First-principles data

r²SCAN predicts that the Sr-Pd-Al compound Sr₂Pd₂Al in #43 (+2% biaxial (001) strain at constant perpendicular cell length) has an electronic density of states near the Fermi level (within about 0.2 eV) of 0.517 states/eV per atom, an E_strained − E_unstrained of 7.478 meV per atom and a half-trace of the in-plane stress tensor (compression negative) of 2.412 GPa.

GGA-PBEsol gives the Mn-Fe-Co compound Mn₂Fe₃Co₅ in #123 an electronic density of states near the Fermi level (within about 0.2 eV) of 1.381 states/eV per atom, a spin polarization near the Fermi level of 24.40 % and a largest local magnetic moment (spin contribution) of 2.111 Bohr magnetons.

r²SCAN predicts that the Ru-Co-Al compound RuCo₄Al₅ in #65 (biaxially strained by -1.6% in the (001) plane) has an electronic density of states near the Fermi level (within about 0.2 eV) of 0.271 states/eV per atom, an E_strained − E_unstrained of 8.107 meV per atom and a half-trace of the in-plane stress tensor (compression negative) of -6.752 GPa.

BLYP predicts that the Cu-Au-Sn compound Cu₃AuSn₆ in #166 has an electronic density of states near the Fermi level (within about 0.2 eV) of 0.425 states/eV per atom.

r²SCAN predicts that In4GaSb5 in R-3m has an electronic density of states near the Fermi level (within about 0.2 eV) of 0.570 states/eV per atom.

r²SCAN+SOC predicts that the Sc-Zr-Ag compound Sc₄ZrAg in #123 has an electronic density of states near the Fermi level (within about 0.2 eV) of 1.390 states/eV per atom.

In the lab, unstrained VPt3 (phase not stated) shows an ordered moment of 1 μB (for V, 1.7 K, atomically ordered). GGA-PBEsol gives D022 VPt₃ (-3% uniaxial deformation along [001], cell otherwise fixed) an electronic density of states near the Fermi level (within about 0.2 eV) of 0.943 states/eV per atom, an average electron speed at the Fermi level of 2.953 10⁵ m/s, a spin polarization near the Fermi level of 12.44 %, a largest local magnetic moment (spin contribution) of 0.191 Bohr magnetons, an E_strained − E_unstrained of 16.46 meV per atom and a uniaxial stress σ (positive in tension) of -12.44 GPa.

SG4 gives the Ta-Nb compound Ta₂Nb₇ in #12 (at 2 GPa) an electronic density of states near the Fermi level (within about 0.2 eV) of 1.399 states/eV per atom.

SG4 gives Al2Ir in I41/amd an electronic density of states near the Fermi level (within about 0.2 eV) of 0.390 states/eV per atom.

HSE predicts that Ge1 Pt1 Si1 Ti1 in #99 has an electronic density of states near the Fermi level (within about 0.2 eV) of 0.598 states/eV per atom and an average electron speed at the Fermi level of 4.672 10⁵ m/s.

r²SCAN gives the Nb-Ni compound NbNi₂ in #227 (+1.6% biaxial (001) strain at constant perpendicular cell length) an electronic density of states near the Fermi level (within about 0.2 eV) of 1.698 states/eV per atom, an E_strained − E_unstrained of 9.105 meV per atom and a half-trace of the in-plane stress tensor (compression negative) of 7.363 GPa.

HSE gives Ba2RuCdN in P4/mmm (on the lattice of Ba2RuZnN) an electronic density of states near the Fermi level (within about 0.2 eV) of 0.463 states/eV per atom, a Voigt–Reuss–Hill shear modulus of 31.56 GPa, a modulus of elasticity (Hill average) of 81.61 GPa, an elastic modulus C11 of 108.0 GPa, an elastic modulus C12 of 13.88 GPa and an elastic modulus C13 of 32.34 GPa.